With HSE06, we obtain for the (001) surface plane of CaF6Ti [Fm-3m, cubic] (4.1 Å thick layer) a calculated smallest direct gap of 6.907 eV. Calculations on CaPb2Te3 [Immm, orthorhombic] with HSE06 yield a calculated smallest direct gap of 1.910 eV.